Computed values

crystal, space group, theory, remark, formation energy [eV per atom]
monoclinic Ag2ZnO2, P2_1/c, PW91, doubtful: it includes the strain energy of another functional's geometry, -0.54
hexagonal MoPtTe4, P-6m2, r2SCAN, doubtful: it includes the strain energy of another functional's geometry, -0.14